DFT results

Compound & Theory & Remark & BDE(0 K) [eV] \\
\hline
gas-phase Si(SiH$_3$)Cl fragmenting into Si(SiH$_3$) and atomic chlorine & r²SCAN-D4//ωB97X-D3(BJ) & not checked against measurements & 4.29 \\